Computed values

HSE06 on r2SCAN+rVV10 geometries predicts that halite-type Al₀.₆₇Sc₀.₃₃N with gallium replacing 16.7% of the host cations (stress-free, one quasi-random Al24Sc16Ga8N48 cell) (remark: the same calculation in r2SCAN+rVV10 missed its lab check) has an energy relative to the wurtzite phase of 195.4 meV per formula unit.

r2SCAN+rVV10 predicts that the β-Si₃N₄(0001) surface bearing 6.0 NH₂ and 6.0 NH per nm², with adsorbed F₂ (coverage 0.67 per nm², reacted: split into NH2F (with NH2 from the surface, unbound) and F (on Si), 1 F-F bond opened) has a nonlocal dispersion term of the adsorption energy of -0.08 eV.

ωB97X-D3(BJ) gives gaseous Ti(iPr)(OMe)3 (name: isopropyltrimethoxotitanium) a Hirshfeld charge on the Ti atom of 0.59 e, a Hirshfeld charge on the isopropyl ligand of -0.11 e and a Hirshfeld charge on each methoxo ligand of -0.16 e.

LAK on r2SCAN geometries predicts that an In atom (bonded to 6 O at 2.09 to 2.27 Å) in amorphous In-Ga-Zn oxide (In:Ga:Zn = 1:1:2) (defect-free, quenched sample 1) (remark: such values missed their lab check, which had only other elements; a learned potential made the glass) has a quadrupole coupling C_Q of ¹¹⁵In of 209 MHz.

r2SCAN+rVV10 predicts that the reaction O-Hf(NEtMe)2(OH)* + H2O → O-Hf(NEtMe)(OH)2* + HNEtMe (co-reactant's ligand exchange; following O-H* + Hf(NEtMe)4 → O-Hf(NEtMe)3* + HNEtMe and then O-Hf(NEtMe)3* + H2O → O-Hf(NEtMe)2(OH)* + HNEtMe; the grafted Hf is bonded to one O and one OH of the surface) on α-cristobalite SiO₂(101) with single silanols (one OH per surface Si) at 4.9 per nm² (1.63 nm² cell) has a Bader charge of the reacting Hf atom at the transition state of 2.64 e, a Bader charge of the reacting N atom at the transition state of -1.25 e, a Bader charge of the reacting O atom at the transition state of -1.24 e and a Bader charge of the reacting H atom at the transition state of 0.56 e.

LAK on r2SCAN geometries gives an In atom (bonded to 5 O; 2.34 Å from the defect) at an O vacancy (charge +2; the missing O was bonded to 2 In and 1 Zn; nearest metals In at 2.3 Å, In at 2.6 Å, Zn at 2.8 Å, Ga at 2.9 Å and Ga at 3.4 Å) in amorphous phase of In-Ga-Zn-O with 3:2:1 cation stoichiometry (remark: such values missed their lab check, which had only other elements; a learned potential made the glass) a quadrupole coupling C_Q of ¹¹⁵In of 210 MHz.

LDA predicts that Ca-doped wurtzite ZnO with Ca on 25% of cation sites ((0001) film at -1% biaxial strain, one quasi-random Zn36Ca12O48 cell) (remark: the same calculation in r2SCAN+rVV10 missed its lab check) has an optical permittivity perpendicular to c of 4.30 and an optical permittivity along c of 4.37.

HSE06 predicts that a carbon-vacancy complex in diamond cubic silicon (Fd3̄m, #227) (net spin 1 μB at charge +1 and 0 μB at charge 0) (remark: the spin is unsure; may be a broken-symmetry spin state; such values missed their lab check) has a relaxation energy (charge +1, from the geometry of charge 0) of 0.15 eV, a Huang Rhys factor (charge +1, from the geometry of charge 0) of 13, an effective phonon energy (charge +1, along the +1/0 configuration coordinate) of 12 meV, a relaxation energy (charge 0, from the geometry of charge +1) of 0.22 eV, a Huang Rhys factor (charge 0, from the geometry of charge +1) of 14 and an effective phonon energy (charge 0, along the +1/0 configuration coordinate) of 15 meV.

B3LYP-D4/C-PCM predicts that the second intermediate in the aqueous cleavage of the Si-N bond of SiH(NH2)2-NHSiH3 (a cluster model of hydrogen-rich nitride or polysilazane) by water (helped by H3PO4) (3 further explicit waters, etchant at 1 mol/L, associative path; at this point: adduct) has a Si-N distance (bond to the leaving group) of 1.723 Å, a Si-O distance (new bond) of 1.672 Å and an angle between the new bond and the bond to the leaving group of 122 degrees.

r2SCAN gives an O atom (bonded to 1 In, 1 Ga and 1 Zn; to 3 In, 1 Ga and 1 Zn without the defect; 2.39 Å from the defect) at an O vacancy (charge +2; the missing O was bonded to 2 In and 1 Zn; nearest metals Zn at 2.1 Å, In at 2.2 Å, In at 2.4 Å, Ga at 3.1 Å and Ga at 3.4 Å) in amorphous-phase InGaZnO₄ (remark: not checked against measurements; a learned potential made the glass; without the cell's charged background, about 0.2 eV higher per unit of positive charge; with the core hole its sign may differ) an initial-state O 1s binding-energy shift (relative to its element's mean in the defect-free film) of 0.75 eV and an initial-state O 1s binding-energy shift (relative to the same atom without the defect) of 0.65 eV.

r2SCAN on r2SCAN+rVV10 geometries gives a surface Mo atom (bonded to 10 Mo, and to C and Ru of the adsorbate; 0.1 Å above the adsorbate-free surface's top heavy atom; one of 2 alike) beside the adsorbed product of the step Ru(dmbd)(CO)3 → Ru(dmbd)(CO)2* + CO* (dmbd = 2,3-dimethylbutadiene) on adsorbate-free Mo(110) (coverage 0.89 per nm²) (remark: the product may have lower forms) a Bader charge of Mo (ground state) of 0.27 e and a Bader charge of Mo (with the core hole, counting its charge) of -0.20 e.

ωB97M-V/SMD//B3LYP-D4 predicts that the intermediate in the aqueous cleavage of the Si-H bond of Si(GeH3)(SiH3)(OH)-H (a cluster model of SiGe) by OH⁻ (3 further explicit waters, etchant at 1 mol/L, associative path; at this point: adduct) has a Si-H Wiberg bond order (bond to the leaving group) of 0.85, an intrinsic atomic orbital charge on the central Si of 0.98 e and an intrinsic atomic orbital charge on the leaving H of -0.20 e.